Computed values

1. Fe<sub>2</sub>RhPd in P4/mmm: GGA-PBEsol (remark: not the ground state) magnetic moment 1.66 μ_B/atom